First-principles data

At the PW6B95-D3(BJ)//ωB97X-D3(BJ) level, the gas-phase reaction RuCp2 + Si(NH2)4 → Ru(NH2)Cp + Si(NH2)3(cyclo[CHCHCHCHCH]) (second reactant: a molecular model of an amino group; surface modeled: silicon nitride) (remark: not checked against measurements) shows an enthalpy change from reactants to products at 298 K of 349.3 kJ mol⁻¹.
According to PBE0-D3(BJ)//ωB97X-D3(BJ), the gas-phase reaction MoOF4 + SiH(OSiH3)3 → MoH(OSi(OSiH3)3)F4 (second reactant: a molecular model of a hydride; surface modeled: silica) (remark: not checked against measurements) has an enthalpy change from reactants to products at 298 K of 2.9 kJ mol⁻¹.
According to ωB97M-V//ωB97X-D3(BJ), the gas-phase protolysis ScCl3 + HI → ScCl2I + HCl (remark: this method missed its lab check on transition metals' reaction enthalpies) has an enthalpy change from reactants to products at 298 K of 13.4 kJ mol⁻¹, a reaction Gibbs energy Δ_rG at 100 °C and 1 bar of 11.3 kJ mol⁻¹, a reaction Gibbs energy Δ_rG at 200 °C and 1 bar of 11.0 kJ mol⁻¹, a reaction Gibbs energy Δ_rG at 300 °C and 1 bar of 10.6 kJ mol⁻¹ and a reaction Gibbs energy Δ_rG at 400 °C and 1 bar of 10.3 kJ mol⁻¹.
At the ωB97M-V//PBE0-D3(BJ) level, the gas-phase reaction SiH3(OiPr) → SiH4 + Me2CO (remark: not checked against measurements) shows a reaction enthalpy change, ΔH_rxn (298 K) of 130.9 kJ mol⁻¹, a Gibbs free energy of reaction at 298 K and 1 bar of 89 kJ mol⁻¹, a Gibbs free energy of reaction at 500 K and 1 bar of 60 kJ mol⁻¹ and a Gibbs free energy of reaction at 700 K and 1 bar of 31 kJ mol⁻¹.
At the r2SCAN-D4//ωB97X-D3(BJ) level, the gas-phase ligand exchange MoHCp(CO)3 + AlH3 → MoH2(CO)3 + AlH2Cp (remark: not checked against measurements; a species has a lower, rearranged form) shows an enthalpy change from reactants to products at 298 K of 228.5 kJ mol⁻¹.
At the ωB97M(2)//PBE0-D3(BJ) level, the gas-phase reaction AlH2(SiH3) → AlH + SiH4 (remark: not checked against measurements) shows a reaction enthalpy change, ΔH_rxn (298 K) of 103.6 kJ mol⁻¹.
At the CCSD(T)//ωB97X-D3(BJ) level, the reaction of BCl3 with NH3 to form BCl2NH2 and HCl in the gas phase shows an enthalpy change from reactants to products at 298 K of -53.3 kJ mol⁻¹.
At the r2SCAN-D4//PBE0-D3(BJ) level, the gas-phase reaction RuI3 + H2 → RuHI2 + HI (remark: not checked against measurements) shows a reaction enthalpy change, ΔH_rxn (298 K) of 80.9 kJ mol⁻¹.
According to ωB97M-V//PBE0-D3(BJ), the gas-phase reaction Ir(iPr-amd)(C2H4)2 + NH3 → Ir(NH2)(C2H4)2 + HiPr-amd (iPr-amd: N,N'-diisopropylacetamidinato) (remark: not checked against measurements) has a reaction enthalpy change, ΔH_rxn (298 K) of 140.7 kJ mol⁻¹, a Gibbs free energy of reaction at 298 K and 1 bar of 120 kJ mol⁻¹, a Gibbs free energy of reaction at 500 K and 1 bar of 107 kJ mol⁻¹ and a Gibbs free energy of reaction at 700 K and 1 bar of 93 kJ mol⁻¹.
According to CCSD(T)//PBE0-D3(BJ), the gas-phase reaction InH2(NEt2) → InH + HNEt2 (remark: not checked against measurements) has a reaction enthalpy change, ΔH_rxn (298 K) of 12.9 kJ mol⁻¹.
According to CCSD(T)//PBE0-D3(BJ), the gas-phase reaction Pt(MeCp)(CH3)3 → Pt(MeCp)(CH2)(CH3) + CH4 (remark: not checked against measurements) has a molar enthalpy of reaction at 298 K of 77.5 kJ mol⁻¹.
According to CCSD(T)//PBE0-D3(BJ), the gas-phase reaction Al(iPr-amd)(C2H5)2 → Al(iPr-amd) + CH3CH2CH2CH3 (iPr-amd: N,N'-diisopropylacetamidinate) (remark: not checked against measurements) has a molar enthalpy of reaction at 298 K of 152.9 kJ mol⁻¹.
According to ωB97M(2)//PBE0-D3(BJ), the gas-phase reaction Ti(iPr)4 → TiH(iPr)3 + propene (remark: not checked against measurements) has a reaction enthalpy change, ΔH_rxn (298 K) of 118.7 kJ mol⁻¹.
At the ωB97M-V//PBE0-D3(BJ) level, the gas-phase reaction O2 → 2 O (remark: not checked against measurements; unsure, as CCSD(T) disagrees) shows a molar enthalpy of reaction at 298 K of 505.9 kJ mol⁻¹.
At the r2SCAN-D4//PBE0-D3(BJ) level, the gas-phase reaction RhO2 → Rh + O2 (remark: not checked against measurements; spin-orbit coupling is treated only roughly; a ground state's spin is unsure) shows a molar enthalpy of reaction at 298 K of 377.4 kJ mol⁻¹.
According to r2SCAN+rVV10//PBE0-D3(BJ), the gas-phase reaction Si(CH3)3(OC(CF3)(CHC(CF3)(O))) → Si(CH3)3(OH) + CF3CCC(CF3)O (remark: not checked against measurements) has a molar enthalpy of reaction at 298 K of 203.7 kJ mol⁻¹.